Computed values

* low-density a-InGaZnO4 (ρ = 4.75 g/cm³), O atom (neighbours Zn at 1.80 Å (which has 3 O), Zn at 1.84 Å (3 O), In at 2.13 Å (6 O); 3.55 Å from the defect) at an O vacancy holding one H (charge +1; as H on metal; the missing O was bonded to 2 In and 1 Zn; nearest metals In at 1.7 Å, In at 2.4 Å, Ga at 3.1 Å, Zn at 3.3 Å and In at 3.6 Å): HSE06 ΔSCF on r2SCAN geometries (remark: not checked against measurements; a learned potential made the glass; without the cell's charged background, about 0.2 eV higher per unit of positive charge) O 1s binding energy relative to the average for oxygen in the defect-free film 0.08 eV